{"formula": "adsorbate-free Rh(111)", "case": "surface Rh atom (bonded to H and 9 Rh; level with the adsorbate-free surface's top heavy atom; one of 2 alike) beside reacted BuSH (split into C4H9S (on Rh) and H (on Rh)), areal coverage of 1.01 per square nanometer", "xc": "PBEsol ΔSCF on r2SCAN+rVV10 geometries", "remark": "its lab check passed, but had no case like this; other products may be lower", "BE(Rh 3d5/2) relative to the Fermi edge with single-line experimental calibration [eV]": 306.79, "Rh 3d5/2 relative binding energy (substrate line set to zero) [eV]": -0.43}